SiMe3(NMe2) adsorbed on fluorinated β-Ga2O3(010), with 2.9 terminal F and 8.7 bridging F per nm², coverage 0.73 per nm², intact
functional: r2SCAN+rVV10
remark: the surface is metastable, as it has a lower form
shortest N(adsorbate)-Ga(surface) bond length: 2.06 Å
largest-magnitude change in Si-N bond length on adsorption (signed): 0.160 Å
largest-magnitude change in C-N bond length on adsorption (signed): 0.055 Å
largest-magnitude change in Si-C bond length on adsorption (signed): -0.014 Å